Calculated properties

With RPA@r²SCAN, we obtain for ordered Ba0.5Sr0.5Si2 in P2/m, monoclinic an E_mix (ref. BaSi2 and SrSi2, both P-3m1) of 0.191 meV/atom.
Calculations on ordered Ba0.25Sr0.75Si2 in P-3m1, trigonal with hybrid DFT (HSE06) (remark: doubtful: it includes the strain energy of another functional's geometry) yield an E_mix (ref. BaSi2 and SrSi2, both P-3m1) of 2.152 meV/atom.